Within r²SCAN, the (111) surface of LuAu2ScS4 (Pmc21) is found to have an E_surf of 0.62 J/m^2. The (001) surface of FeTeSe (Pmn21) (no spin) was studied in r²SCAN+rVV10 (remark: may be polar), where its E_surf equals 1.12 J/m^2. Within r²SCAN+rVV10, the (11-2) face of RbVCl6 (No. 15) (remark: may be polar) is found to have an E_surf of 0.23 J/m^2. The (0001) face of AcMg2Bi2 (No. 164) was studied in r²SCAN+rVV10, where its E_surf equals 0.58 J/m^2. Within r²SCAN+rVV10, the (11-26) surface of NaOCN (R3m) is found to have an E_surf of 0.46 J/m^2. Within r²SCAN+rVV10, the (10-10) face of Bi3ScS6 (No. 148) is found to have an E_surf of 0.48 J/m^2. Within r²SCAN, the (100) face of YSb3Se6 (No. 11) is found to have an E_surf of 0.14 J/m^2. The (11-22) face of HgGa2 (No. 164) was studied in r²SCAN+rVV10 (remark: perhaps lowered by a distortion), where its E_surf equals 0.57 J/m^2. Within r²SCAN+rVV10, the (110) face of Cs2AuH2I (No. 123) is found to have an E_surf of 0.19 J/m^2. Within r²SCAN, the (0001) face of KZnAs (No. 194) is found to have an E_surf of 0.47 J/m^2. Within r²SCAN, the (110) face of CoTiN2 (No. 122) is found to have an E_surf of 1.78 J/m^2. The (112) face of ZnGa2GeN4 (No. 121) was studied in r²SCAN (remark: may be polar), where its E_surf equals 2.51 J/m^2. The (061) face of ScGe2 (No. 63) was studied in r²SCAN (remark: perhaps lowered by a distortion), where its E_surf equals 1.18 J/m^2. Within r²SCAN, the (01-18) surface of Sr3(AsO4)2 (R-3m) is found to have an E_surf of 0.78 J/m^2. Within r²SCAN+U, the (11-20) face of Fe2F9 (No. 155) (remark: may be polar) is found to have an E_surf of 0.26 J/m^2. The (0001) face of LaPdAs (No. 194) was studied in r²SCAN, where its E_surf equals 1.32 J/m^2. Within r²SCAN, the (013) face of Rh2Si (No. 62) is found to have an E_surf of 2.10 J/m^2. The (011) face of Na3Au5S4 (No. 37) was studied in r²SCAN, where its E_surf equals 0.43 J/m^2. Within r²SCAN, the (100) surface of MgAl4Te7 (P1) (remark: may be polar) is found to have an E_surf of 0.38 J/m^2. The (211) face of brownmillerite-type Ca2Al2O5 was studied in r²SCAN, where its E_surf equals 1.60 J/m^2. Within r²SCAN, the (110) face of TiPt2Zn (No. 225) is found to have an E_surf of 1.47 J/m^2. The (111) face of TlNbI3Br2Cl (No. 1) was studied in r²SCAN+rVV10, where its E_surf equals 0.13 J/m^2. Within r²SCAN, the (011) surface of PdPtSe2 (Pmmm) is found to have an E_surf of 0.52 J/m^2. The (21-31) face of NH4Ga3F9 (No. 186) was studied in GGA-PBEsol, where its E_surf equals 0.01 J/m^2. Within r²SCAN, the (10-1) face of HfZrO (No. 14) is found to have an E_surf of 2.04 J/m^2. The (100) face of Li2W4O8I3Br7 (No. 2) was studied in r²SCAN+rVV10, where its E_surf equals 0.12 J/m^2. The (110) face of Zn2AuGaTe4 (No. 121) was studied in r²SCAN+rVV10, where its E_surf equals 0.39 J/m^2. The (10-2) face of Gd2W2O9 (No. 14) was studied in r²SCAN, where its E_surf equals 0.68 J/m^2. The (100) face of SrCl2F4 (No. 70) was studied in r²SCAN, where its E_surf equals 0.27 J/m^2. Within r²SCAN, the (20-21) face of MnNiAs (No. 189) is found to have an E_surf of 1.10 J/m^2. Within r²SCAN, the (10-12) face of ScZrTa2N4 (No. 164) is found to have an E_surf of 2.02 J/m^2. The (0001) face of Cs2W6Br3Cl11 (No. 159) was studied in r²SCAN, where its E_surf equals 0.13 J/m^2.